Simulation summary

DFT (r2SCAN) run on Y6Pd16Si7 [Fm-3m] finished: volume = 16.6 Å³/atom
r2SCAN, against HSE06's band edges run on orthorhombic AgCu2TaTe2S2 [#35], H interstitial finished: defect's donor level, below the conduction-band bottom = 1.20 eV, defect's acceptor level, above the valence-band top = 0.97 eV, defect's deepest level, from the nearer band edge = 0.91 eV, formation energy of interstitial H⁺ at the valence-band top = 1.32 eV
DFT (PBEsol) run on rhombohedral MoIr5Pt3 [#166] finished: shear modulus = 146 GPa, Young's modulus = 383 GPa
hybrid DFT (HSE06) run on rhombohedral RbGa3O5 [#167] finished: calculated band gap = 4.59 eV
DFT (r2SCAN) run on monoclinic LiMgScNb6O11 [#11], (001) surface plane (remark: may be polar) finished: surface energy = 1.71 J/m2
DFT (r2SCAN) run on ZnSiSe [Pmn21] finished: volume = 21.9 Å³/atom
DFT (r2SCAN) run on monoclinic BeAl2SnN4 [#7], H interstitial finished: binding energy of one added H atom = -2.18 eV, volume that one added H atom takes up = 9.6 Å³, change of the cell's net moment with one H atom added = 0.90 μB
hybrid DFT (HSE06) run on orthorhombic Zn2NF [#33] finished: calculated band gap = 2.46 eV; vs measured: Zn2NF (phase not stated): band gap = 2.8 eV
DFT (r2SCAN) run on orthorhombic KYMnO4 [#57] finished: density = 4.63 g/cm³, energy above competing phases = 25 meV/atom, cohesive energy = 5.46 eV/atom
DFT (r2SCAN) run on orthorhombic AlBN2 [#33], (320) surface plane finished: surface energy = 1.73 J/m2
DFT (r2SCAN) run on monoclinic Li3Hf9Ni3Pd5PtAl3Sn6 [#8] finished: net magnetic moment = 0.00 μB/atom
r2SCAN+rVV10, against HSE06's band edges run on rhombohedral RhSiSe3 [#148], H interstitial finished: defect's donor level, below the conduction-band bottom = 0.76 eV, defect's acceptor level, above the valence-band top = 0.94 eV, defect's deepest level, from the nearer band edge = 0.75 eV, formation energy of interstitial H⁺ at the valence-band top, from H2 gas = 0.70 eV
DFT (r2SCAN) run on La2Ni2Ga [Immm] finished: net magnetic moment = 0.00 μB/atom
DFT (r2SCAN) run on tetragonal Zr3Si2 [#127] finished: shear modulus = 95 GPa, Young's modulus = 232 GPa
rev-vdW-DF2 run on tetragonal Hf3BiSe [#129] finished: formation energy = -0.51 eV/atom
DFT (r2SCAN) run on Al17P18H3 [R3m] finished: volume = 19.7 Å³/atom